First-principles data

formula; symmetry; case; functional; result
GaSc2YN4; C2/m, #12; -3.6% uniaxial strain along [001], other dimensions held; DFT-PBE; calculated energy band gap 0.2 eV
SnSb2S2Te2; I-4m2, #119; -; DFT-PBE; "a-axis length 6.023 Å; lattice parameter c 11.11 Å; crystallographic density D_x 5.617 g/cm3; average distance from each atom to its closest neighbor 2.869 Å"